## second activated complex formed as HF splits the hafnium–oxygen bond of Hf(OH)F2-OHf(OH)3 (a cluster mimicking HfO2) in aqueous solution, 3 further explicit waters, etchant at 1 mol/L, a path on which the metal first binds the new group; at this point: Hf-O breaks
B3LYP-D4/C-PCM results
length of the Hf–O bond to the leaving group: 3.250 Å
magnitude of the imaginary vibrational frequency: 82 cm-1